First-principles data

Calculations on an In atom occupying a Ti lattice site (In$_{\mathrm{Ti}}$) in tetragonal ordered Zr$_{0.5}$Ti$_{0.5}$O$_{2}$ in No. 119 (site fraction 1/5) with DFT-PBEsol yield a total spin moment m$_{s}$ of the cell of 1 μB and a max. atomic spin moment m$_{s}$ of 0.183 μB.
With DFT-PBEsol, we obtain for an As atom occupying a Te lattice site (As$_{\mathrm{Te}}$) (6-fold site) in a sheet of scandium(III) telluride (Sc$_{2}$Te$_{3}$) (8.33% As substitution) (remark: doubtful: the moment doesn't fit the electron count, so bands are partly filled on this k-mesh) a total spin moment m$_{s}$ of the cell of 0.541 μB and a max. atomic spin moment m$_{s}$ of 0.042 μB.
With DFT (LDA), we obtain for a Bi atom occupying a Ge lattice site (Bi$_{\mathrm{Ge}}$) in orthorhombic ordered Ge$_{0.5}$Si$_{0.5}$O$_{2}$ in No. 65 (site fraction 1/4) (remark: doubtful) a total spin moment m$_{s}$ of the cell of 0.360 μB and a max. atomic spin moment m$_{s}$ of 0.088 μB.
With DFT-PBEsol, we obtain for a neutral vacancy on the N sublattice (V$_{\mathrm{N}}$) (site 1 of 2) in beta-silicon nitride in No. 176 (28 atoms/cell) a total spin moment m$_{s}$ of the cell of 1 μB and a max. atomic spin moment m$_{s}$ of 0.049 μB.
With PBE+D3(BJ), we obtain for a Cl atom occupying a Se lattice site (Cl$_{\mathrm{Se}}$) in hexagonal ordered WS$_{1.5}$Se$_{0.5}$ in No. 187 (25% Cl substitution) (remark: doubtful) a total spin moment m$_{s}$ of the cell of 0.188 μB and a max. atomic spin moment m$_{s}$ of 0.129 μB.
With PBE+rVV10L, we obtain for N substituting for O in WO3 in Pm-3m (1 in 24) a total spin moment m$_{s}$ of the cell of 1 μB and a max. atomic spin moment m$_{s}$ of 0.449 μB.
Calculations on P substituting for Se in Li3LaCSe in Cm (1 in 4) with PBE+D3(BJ) (remark: doubtful) yield a total spin moment m$_{s}$ of the cell of 0.281 μB and a max. atomic spin moment m$_{s}$ of 0.056 μB.
With DFT-PBEsol, we obtain for a neutral Y vacancy in Y2GeSiO7 in Cm (33-atom cell) (remark: doubtful) a total spin moment m$_{s}$ of the cell of 3 μB.
Calculations on a neutral O vacancy (next to 2 W) in HfWO5 in C2 (28-atom cell) with DFT-r2SCAN yield a total spin moment m$_{s}$ of the cell of 2 μB and a max. atomic spin moment m$_{s}$ of 0.682 μB.
Calculations on a Se atom occupying an I lattice site (Se$_{\mathrm{I}}$) in hexagonal lithium iodide (site fraction 1/18) with DFT-PBEsol yield a total spin moment m$_{s}$ of the cell of 1 μB and a max. atomic spin moment m$_{s}$ of 0.308 μB.
Calculations on S substituting for Cl in TiOHCl in Pmm2 (25% S) with DFT-HSE06 yield a total spin moment m$_{s}$ of the cell of 6.999 μB and a max. atomic spin moment m$_{s}$ of 1.584 μB.
Calculations on a neutral vacancy on the B sublattice (V$_{\mathrm{B}}$) in orthorhombic boron nitride (BN) in No. 42 (24 atoms/cell) with DFT (LDA) (remark: doubtful: the moment doesn't fit the electron count, so bands are partly filled on this k-mesh) yield a total spin moment m$_{s}$ of the cell of 2.5 μB and a max. atomic spin moment m$_{s}$ of 0.310 μB.
Calculations on Bi substituting for Cd in ZnCdTe2 in P-4m2 (12.5% Bi) with DFT-PBEsol (remark: doubtful) yield a total spin moment m$_{s}$ of the cell of 0.247 μB and a max. atomic spin moment m$_{s}$ of 0.062 μB.
With DFT-PBEsol, we obtain for a neutral vacancy on the O sublattice (V$_{\mathrm{O}}$) (site 2 of 8) in monoclinic ordered Zr$_{0.25}$Ti$_{0.75}$O$_{2}$ in No. 8 (36 atoms/cell) (remark: doubtful) a total spin moment m$_{s}$ of the cell of 0.241 μB and a max. atomic spin moment m$_{s}$ of 0.065 μB.
With PBE+D3(BJ), we obtain for a neutral vacancy on the Ga sublattice (V$_{\mathrm{Ga}}$) (site 1 of 2) in defect chalcopyrite cadmium gallium selenide in No. 82 (35 atoms/cell) a total spin moment m$_{s}$ of the cell of 1 μB and a max. atomic spin moment m$_{s}$ of 0.211 μB.
With r2SCAN+rVV10, we obtain for a Ta atom occupying a Zr lattice site (Ta$_{\mathrm{Zr}}$) in trigonal ZrSn$_{2}$S$_{6}$ in No. 164 (site fraction 1/4) (remark: doubtful: the moment doesn't fit the electron count, so bands are partly filled on this k-mesh) a total spin moment m$_{s}$ of the cell of 0.778 μB and a max. atomic spin moment m$_{s}$ of 0.281 μB.
With PBEsol+D3(BJ), we obtain for a neutral vacancy on the Cl sublattice (V$_{\mathrm{Cl}}$) in rhombohedral RbO$_{3}$Cl in No. 160 (35 atoms/cell) a total spin moment m$_{s}$ of the cell of 1 μB and a max. atomic spin moment m$_{s}$ of 0.379 μB.
With DFT-PBE, we obtain for Fe substituting for Ru in a sheet of RuOCl2 (under -1% of biaxial strain in its plane, 25% Fe) a total spin moment m$_{s}$ of the cell of 2.332 μB and a max. atomic spin moment m$_{s}$ of 2.681 μB.
With DFT-r2SCAN, we obtain for a neutral vacancy on the Na sublattice (V$_{\mathrm{Na}}$) in cubic sodium molybdate (Na$_{2}$MoO$_{4}$) in No. 227 (28 atoms/cell) a total spin moment m$_{s}$ of the cell of 1 μB and a max. atomic spin moment m$_{s}$ of 0.109 μB.
With DFT-PBE, we obtain for a neutral native F interstitial (F$_{\mathrm{i}}$) in α-aluminum fluoride in No. 167 (32 atoms/cell) a total spin moment m$_{s}$ of the cell of 1 μB and a max. atomic spin moment m$_{s}$ of 0.686 μB.
With DFT-PBEsol, we obtain for a neutral vacancy on the Ta sublattice (V$_{\mathrm{Ta}}$) in wolframite indium tantalate (24 atoms/cell) a total spin moment m$_{s}$ of the cell of 5 μB and a max. atomic spin moment m$_{s}$ of 0.927 μB.
Calculations on a S atom occupying a Br lattice site (S$_{\mathrm{Br}}$) in trigonal ordered CdCl$_{1.5}$Br$_{0.5}$ in No. 156 (site fraction 1/4) with DFT (LDA) yield a total spin moment m$_{s}$ of the cell of 0.998 μB and a max. atomic spin moment m$_{s}$ of 0.355 μB.
With rev-vdW-DF2, we obtain for As substituting for Se (next to 3 Nb) in VNbSe2S2 in P3m1 (1 in 8) (remark: doubtful) a total spin moment m$_{s}$ of the cell of 2.672 μB.
With LAK, we obtain for a Si atom occupying an As lattice site (Si$_{\mathrm{As}}$) (site 3 of 3) in trigonal ordered InP$_{0.5}$As$_{0.5}$ in No. 156 (8.33% Si substitution) (remark: doubtful: the moment doesn't fit the electron count, so bands are partly filled on this k-mesh) a total spin moment m$_{s}$ of the cell of 0.555 μB and a max. atomic spin moment m$_{s}$ of 0.082 μB.